First-principles data

According to LAK on r2SCAN geometries, an O atom (bonded to 2 In and 1 Ga; 3.31 Å from the defect) at an O vacancy holding one H (charge -1; as H on metal; the missing O was bonded to 2 In and 1 Zn; nearest metals In at 1.9 Å, Zn at 2.2 Å, In at 2.2 Å, Ga at 3.3 Å and Ga at 3.6 Å) in InGaZnO₄ (amorphous) (remark: such values missed their lab check; a learned potential made the glass; it may ionize in a larger cell; metals trap two of the electrons, and in HSE06 such forms are almost never as stable as charge +1; includes a lasting rearrangement of the glass) has a ¹⁷O quadrupolar coupling constant C_Q of 3.16 MHz.